We ran transition-state theory on rev-vdW-DF2//r²SCAN+rVV10 (no better than guessing on published processes) on the initial uptake of bis(ethylbenzene)molybdenum after the inhibitor aniline (100 Pa; a full layer wherever it stays) on bare TiN(100) surface versus an amorphous Al2O3 surface with 7.2 OH per nm² (precursor pressure of 10 Pa) (remark: this method missed its lab check on sticking probabilities; first steps on ideal surfaces, not a film's selectivity; one patch of a glass that a learned potential made; the limits are for a further step that takes 1 s or no time; the slab has a lower form; this approach missed its lab check on selectivity; uptake on TiN(100) may be too low) and found that its lower limit of the base-10 logarithm of the rate of uptake on TiN(100) relative to that on Al2O3 at 250 °C is -32.4, its lower limit of the base-10 logarithm of the rate of uptake on TiN(100) relative to that on Al2O3 at 350 °C is -27.1, its upper limit of log10 of the uptake rate on TiN(100) over that on Al2O3 at 250 °C is -29.1 and its upper limit of log10 of the uptake rate on TiN(100) over that on Al2O3 at 350 °C is -22.1.